Formula  Case  Theory  Remark  Result
methylated amorphous SiO₂ as a model for SiOCH, with 2.8 Si–CH₃ nm⁻² and 1.4 OH nm⁻²  reaction EtOH → OEt* + H* (by O-H scission, opening one of the surface's Si-O bonds; EtOH = ethanol), in-plane cell area 1.45 nm²  r2SCAN+rVV10  this method missed its lab check on barriers; one patch of a glass that a learned potential made; the slab may have a lower form  energy barrier with respect to the adsorbed state 0.91 eV; transition-state energy referenced to the reactants at infinite separation 0.14 eV
Si(001)-(2×1), bare except at the reaction site  reaction CH2CH(CH3)2* → H* + CH2C(CH3)2(g) (β-hydride elimination; the group's β H atom goes to a surface Si atom that is two bonds from its site) at the two atoms of one dimer (Si-CH2CH(CH3)2 and Si-H), in-plane supercell area 2.36 nm²  rev-vdW-DF2//r2SCAN+rVV10  not checked against measurements; a state with two lone dangling bonds may have a lower, spin-polarized form  activation energy Ea 1.23 eV; reverse activation barrier measured from the adsorbed final state 0.42 eV; overall kinetic barrier for reaction and desorption (largest cumulative climb between any state and a later one) 1.82 eV